Computed values

With DFT (PBEsol), we obtain for Cu₄Ni₃Ru (space group P-4m2) a lowest optical phonon at the zone centre (negative if imaginary) of 129.4 cm⁻¹.
Calculations on NbS₂H (space group R3m) with DD-RSH-CAM yield a theoretical band gap of 2.43 eV.
With DFT (PBEsol), we obtain for MoNb₃C₄ (space group R-3m) (remark: without LO-TO splitting) a top optical phonon of 667 cm-1.
Calculations on InCu₂AgAu₂ (space group P3m1) with SevenNet-0 (machine-learned potential) yield a volume of 17.0 Å³/atom.
With DFT (PBEsol), we obtain for Al₃Ni₄La₂Si (space group P-4m2) a density of states within about 0.2 eV of the Fermi level of 0.746 states/eV per atom.
With mTASK, we obtain for C₁₀H₁₀FeN₄O₁₀ (space group P-1) (under an applied pressure of 3 GPa) a mean electron mass of 2.95 m_e.
Calculations on Sc₂SnSe₂Te₂ (space group C2) (C2 ordered phase) with r2SCAN meta-GGA yield a mean electron mass of 0.51 m_e.
Calculations on PbAu2SiS4 (space group I222) with HSE06 hybrid DFT yield a theoretical smallest direct gap of 2.335 eV.
Calculations on NiPt₂Fe₃ (space group C2/m) (under an applied pressure of 6 GPa) with DFT (PBEsol) yield a lattice constant a of 12.78 Å, a lattice constant b of 2.619 Å, a lattice constant c of 4.465 Å, a density of 13.77 g/cm³, a mean distance to the nearest neighbour of 2.520 Å and a shortest distance from Ni to its first shell of neighbours of 2.526 Å.
Calculations on CoUSr₂O₆ (space group Fm-3m) with LDA (VWN) yield a net moment of 0.19 μB/atom.
Calculations on Ca2PdCuP2 (space group P-6m2) with PET-OMAD-S (machine-learned potential) yield a bulk modulus of 81 GPa.
Calculations on RuMnSc₄ (space group Pmmn) with PET-OMat-S (machine-learned potential) yield a lowest optical phonon at the zone centre (negative if imaginary) of 48.22 cm⁻¹.
With rVV10, we obtain for MoMnS₄Cl (space group P4/nmm) a volume of 25.0 Å³/atom.
With DFT (PBEsol), we obtain for Ga₆CoBa (space group P4/mmm) (under an applied pressure of 5 GPa) a volume of 17.8 Å³/atom.
With DFT (PBEsol), we obtain for a 2D sheet of ordered MoSSe₀.₅Te₀.₅ a theoretical smallest direct gap of 1.429 eV.
With rVV10, we obtain for C₈H₆As₂O₂Te₄ (space group P-1) (under an applied pressure of 1.5 GPa) a theoretical band gap of 0.00 eV.